formula; case; theory; remark; singlet energy relative to the triplet (without ZPE) [eV]
gaseous Cu(Me-amd)2⁺; triplet, cation of: bis(N,N'-dimethylacetamidinato)copper; PBE0-D3(BJ)//ωB97X-D3(BJ); "the singlet is spin-contaminated, so the true gap is probably about twice this; a ground state's spin is unsure"; 0.03